Computed values

Calculations on rhombohedral Au2RuBr6 [R-3] with r2SCAN+rVV10 yield a net magnetic moment of 0.22 μB per atom.
With DFT-PBEsol, we obtain for monoclinic MnFePt2Ni8 [C2/m] a bulk modulus of 226 GPa.
With BEEF-vdW, we obtain for diyttrium carbide electride (under biaxial strain of +0.8% in the (0001) plane) a lowest optical phonon at the zone centre (negative if imaginary) of 125.4 cm⁻¹.
Calculations on tetragonal RhCuAl2 [P4/mmm] with GAM yield a lowest optical phonon at the zone centre (negative if imaginary) of 146.7 cm⁻¹.